First-principles data

tetragonal LiRbNa2S2 (#99) was studied in DFT-PBEsol, where its V/N equals 24.5 Å³/atom.
Within r²SCAN+D3(BJ)-ATM, Cu2InGaSe4 (I-4) (+1% uniaxial strain along [110]) is found to have an E_strain of 0.528 meV/atom and a uniaxial stress (tension positive) of 0.738 GPa.
Within DFT-PBEsol, CaAcGaO4 (I4mm) is found to have an ε_s of 42.9.
Within DFT-HSE06, tetragonal Ta2RhNiCu2Al2 (#115) is found to have a formation energy of -0.42 eV per atom.
Y6In2GaP3 (C2/m) was studied in DFT-PBEsol, where its formation energy equals -1.05 eV per atom.
tetragonal Ni2AuCu (#123) was studied in DFT-HSE06, where its computed band gap E_g equals 0.00 eV.
Within DFT-PBEsol, InGaSn2 (P4/mmm) is found to have a lowest Γ-point phonon frequency excluding acoustic modes (imaginary reported as negative) of 41.18 cm⁻¹.
trigonal indium(I) selenide (#164) (-1.5% (11-20) biaxial strain) was studied in DFT-r2SCAN, where its unit-cell edge length a equals 4.099 Å, its lattice parameter c equals 5.469 Å, its crystallographic density D_x equals 6.355 g/cc, its average distance from each atom to its closest neighbor equals 2.902 Å, its shortest bond length from In to its first coordination sphere equals 2.902 Å and its maximum first-shell bond length around indium equals 3.143 Å. In experiments on unstrained In2Se (phase not stated), the density is 6.17 g/cm³.
trigonal Hf3Se4Te2 (#156) was studied in HSE06+D3(BJ), where its formation energy equals -1.34 eV per atom.
TaVCSe2 (P3m1) (on the lattice of TaNbCSe2) was studied in PBEsol+DMFT, where its largest long-lived d-shell local moment in the paramagnetic state equals 0.146 μ_B, its maximum instantaneous local moment of a d shell equals 1.803 μ_B and its mass enhancement m*/m equals 1.148.
monoclinic KAgSbCl6 (#5) (lattice parameters set to KAgBiCl6 values) was studied in DFT-r2SCAN, where its lowest Γ-point phonon frequency excluding acoustic modes (imaginary reported as negative) equals 15.67 cm⁻¹.
Within r²SCAN+rVV10, orthorhombic CuSn3O4 (#38) (remark: doubtful: two programs disagree under rVV10) is found to have a lattice parameter c of 9.521 Å.
tetragonal BaCu2BP (#107) was studied in DFT-HSE06, where its DOS within ~0.2 eV of E_F equals 0.323 states/eV per atom.
orthorhombic BaSrZnSb2 (#36) was studied in DFT-PBEsol, where its V/N equals 32.6 Å³/atom.
monoclinic Be2Zn2TeSe3 (#6) ((100) biaxial strain, ε_∥ = +2%, ε_⊥ = 0) was studied in DFT-PBEsol, where its lowest Γ-point phonon frequency excluding acoustic modes (imaginary reported as negative) equals 53.42 cm⁻¹, its average electronic part of the relative permittivity equals 7.116 and its static refractive index n(0) averaged over directions equals 2.667.
Within CAM-B3LYP, monoclinic Hf2S3Se (#6) (-2.25% (100) biaxial strain) is found to have a computed E_g (direct) of 4.004 eV.